First-principles data

Formula	Theory	Remark	Activation barrier relative to the adsorbed reactant [eV]
CH2CC* dissociation into CHCC* + H* on ScSi(010) (Sc/Si termination, c < a < b setting)	rev-vdW-DF2	this method missed its lab check	1.22